First-principles data

With r²SCAN, we obtain for YScIr4 (F-43m) a d_NN(Ir–Ir) of 2.63 Å, a nearest-neighbour bond length d(Sc–Ir) of 3.09 Å and a nearest-neighbour bond length d(Y–Ir) of 3.09 Å. With r²SCAN, we obtain for CuRuTaO6 (P42nm) a nearest-neighbour bond length d(Ru–O) of 1.94 Å, a nearest-neighbour bond length d(Ta–O) of 1.97 Å and a nearest-neighbour bond length d(Cu–O) of 2.01 Å. Calculations on RbPCl6 (C2/c) with r2SCAN+rVV10 yield a nearest-neighbour bond length d(P–Cl) of 2.15 Å and a nearest-neighbour bond length d(Rb–Cl) of 3.41 Å. Calculations on Na2MnU2(C2O4)6·4H2O (P-1) with r2SCAN+U yield a nearest-neighbour bond length d(H–O) of 0.97 Å, a nearest-neighbour bond length d(C–O) of 1.23 Å, a nearest-neighbour bond length d(Mn–O) of 2.16 Å, a nearest-neighbour bond length d(Na–O) of 2.32 Å and a nearest-neighbour bond length d(U–O) of 2.36 Å. Calculations on Pd12Fe6V (R-3) with r²SCAN yield a nearest-neighbour bond length d(Fe–Pd) of 2.63 Å, a d_NN(Pd–Pd) of 2.66 Å and a nearest-neighbour bond length d(V–Pd) of 2.73 Å. With r2SCAN+rVV10, we obtain for Rb3La2DySe6 (C2/m) a nearest-neighbour bond length d(Dy–Se) of 2.90 Å, a nearest-neighbour bond length d(La–Se) of 3.02 Å and a nearest-neighbour bond length d(Rb–Se) of 3.41 Å. Calculations on C10H22I2N10NiS2 (P-1) with r2SCAN+rVV10 yield a nearest-neighbour bond length d(N–H) of 1.02 Å, a nearest-neighbour bond length d(C–H) of 1.08 Å, a nearest-neighbour bond length d(C–N) of 1.29 Å, a nearest-neighbour bond length d(C–S) of 1.76 Å, a nearest-neighbour bond length d(Ni–N) of 2.05 Å and a nearest-neighbour bond length d(H–I) of 2.69 Å. With r²SCAN, we obtain for Pd5Sb (C2/m) a nearest-neighbour bond length d(Pd–Sb) of 2.76 Å and a d_NN(Pd–Pd) of 2.77 Å. With r²SCAN, we obtain for ZrIn2Al (I-4m2) a nearest-neighbour bond length d(In–Al) of 2.95 Å and a nearest-neighbour bond length d(Zr–In) of 2.95 Å. Calculations on CsNaHgTe2 (I-4m2) with r2SCAN+rVV10 yield a nearest-neighbour bond length d(Hg–Te) of 2.96 Å, a nearest-neighbour bond length d(Na–Te) of 2.96 Å and a nearest-neighbour bond length d(Cs–Te) of 3.98 Å. With r²SCAN, we obtain for ZnAgPdMg (F-43m) a nearest-neighbour bond length d(Mg–Ag) of 2.72 Å, a nearest-neighbour bond length d(Mg–Pd) of 2.72 Å and a nearest-neighbour bond length d(Pd–Zn) of 2.72 Å. With r2SCAN+rVV10, we obtain for ordered Ba2.5Sr2.5Bi3 (Amm2) a nearest-neighbour bond length d(Sr–Bi) of 3.37 Å and a nearest-neighbour bond length d(Ba–Bi) of 3.44 Å. With r²SCAN, we obtain for ordered Zr0.5Ti0.5Al (P4/mmm) a nearest-neighbour bond length d(Ti–Al) of 2.84 Å and a d_NN(Zr–Zr) of 2.94 Å. With r²SCAN, we obtain for RhCu2Ge (Fmmm) a nearest-neighbour bond length d(Cu–Ge) of 2.49 Å, a nearest-neighbour bond length d(Rh–Ge) of 2.50 Å and a d_NN(Cu–Cu) of 2.55 Å. With r2SCAN+rVV10, we obtain for Mg3InBi (Cmcm) a nearest-neighbour bond length d(Mg–Bi) of 3.03 Å and a nearest-neighbour bond length d(Mg–In) of 3.06 Å. Calculations on Sn2Ni9Ti (P4/mmm) with r²SCAN yield a d_NN(Ni–Ni) of 2.51 Å, a nearest-neighbour bond length d(Ti–Ni) of 2.51 Å and a nearest-neighbour bond length d(Ni–Sn) of 2.59 Å. Calculations on Fe2MnGe2 (Pmma) with r²SCAN yield a nearest-neighbour bond length d(Fe–Ge) of 2.41 Å, a d_NN(Fe–Fe) of 2.51 Å and a d_NN(Mn–Mn) of 2.58 Å. With r2SCAN+U, we obtain for TlCrP2O8 (R-3) a nearest-neighbour bond length d(P–O) of 1.53 Å, a nearest-neighbour bond length d(Cr–O) of 1.89 Å and a nearest-neighbour bond length d(Tl–O) of 2.81 Å. With r²SCAN, we obtain for Pd5Ag2Sn (I4/mmm) a d_NN(Pd–Pd) of 2.77 Å, a nearest-neighbour bond length d(Pd–Sn) of 2.77 Å and a nearest-neighbour bond length d(Pd–Ag) of 2.81 Å. With r2SCAN+rVV10, we obtain for Ce2LiCs3Se6 (C2/m) a nearest-neighbour bond length d(Ce–Se) of 2.86 Å, a nearest-neighbour bond length d(Li–Se) of 2.94 Å and a nearest-neighbour bond length d(Cs–Se) of 3.55 Å. Calculations on Cu3As (copper(I) arsenide) (P-3m1) with r²SCAN yield a d_NN(Cu–Cu) of 2.39 Å and a nearest-neighbour bond length d(Cu–As) of 2.41 Å. With r²SCAN, we obtain for ZnAgNaF4 (Imma) a nearest-neighbour bond length d(Zn–F) of 1.97 Å, a nearest-neighbour bond length d(Na–F) of 2.26 Å and a nearest-neighbour bond length d(Ag–F) of 2.31 Å. With r²SCAN, we obtain for AlFeV6 (Pm-3) a d_NN(V–V) of 2.29 Å, a nearest-neighbour bond length d(V–Fe) of 2.62 Å and a nearest-neighbour bond length d(V–Al) of 2.65 Å. Calculations on LiRbSeCl6 (P312) with r2SCAN+rVV10 yield a nearest-neighbour bond length d(Se–Cl) of 2.42 Å, a nearest-neighbour bond length d(Li–Cl) of 2.52 Å and a nearest-neighbour bond length d(Rb–Cl) of 3.23 Å. With r²SCAN, we obtain for NbNiON (P4/nmm) a nearest-neighbour bond length d(Nb–O) of 2.11 Å and a nearest-neighbour bond length d(Ni–N) of 2.16 Å. With r²SCAN, we obtain for Mn5Ge3B (P6_3/mcm) a nearest-neighbour bond length d(Mn–B) of 2.12 Å, a d_NN(Mn–Mn) of 2.48 Å and a nearest-neighbour bond length d(Mn–Ge) of 2.52 Å. With r²SCAN, we obtain for Bi2HoLi3S6 (C2/m) a nearest-neighbour bond length d(Li–S) of 2.71 Å, a nearest-neighbour bond length d(Ho–S) of 2.74 Å and a nearest-neighbour bond length d(Bi–S) of 2.80 Å. With r²SCAN, we obtain for ThLiNaF6 (P4_2nm) a nearest-neighbour bond length d(Li–F) of 2.03 Å, a nearest-neighbour bond length d(Na–F) of 2.23 Å and a nearest-neighbour bond length d(Th–F) of 2.24 Å. Calculations on TcK2I2Br4 (C2/m) with r2SCAN+rVV10 yield a nearest-neighbour bond length d(Tc–Br) of 2.52 Å, a nearest-neighbour bond length d(Tc–I) of 2.74 Å and a nearest-neighbour bond length d(K–Br) of 3.39 Å. With r²SCAN, we obtain for CsBaNp2O7 (P4/mmm) a nearest-neighbour bond length d(Np–O) of 1.86 Å, a nearest-neighbour bond length d(Ba–O) of 2.88 Å and a nearest-neighbour bond length d(Cs–O) of 3.38 Å. Calculations on Sr2MgIn4Ga3 (P-4m2) with r²SCAN yield a nearest-neighbour bond length d(In–Ga) of 2.66 Å, a nearest-neighbour bond length d(Mg–In) of 2.84 Å and a nearest-neighbour bond length d(Sr–Ga) of 3.52 Å. Calculations on Ir2PbO6 (P-31m) with r²SCAN yield a nearest-neighbour bond length d(Ir–O) of 1.96 Å and a nearest-neighbour bond length d(Pb–O) of 2.48 Å.